Calculated properties

Cl2F4Rb2Zr (space group C2/m) by DFT-HSE06 -> formation energy per atom -3.08 eV per atom
stannite-type Cu2GeTe4Zn by vdW-DF-cx (remark: doubtful: it includes the strain energy of another functional's geometry) -> formation energy per atom -0.09 eV per atom
CY2 (space group P63/mmc) by DFT-HSE06 (remark: doubtful: it includes the strain energy of another functional's geometry) -> formation energy per atom -0.39 eV per atom
Sr2Ca2Mg2AsP3 (space group Cm) by r2SCAN+D3(BJ) -> formation energy per atom -1.30 eV per atom